Br7 Cd2 Cs2 K1 (space group I4/mmm) / r²SCAN+rVV10 / average Bader volume of Cs 39.6 Å^3 / average Bader volume of K 24.9 Å^3 / average Bader volume of Cd 16.5 Å^3 / average Bader volume of Br 39.2 Å^3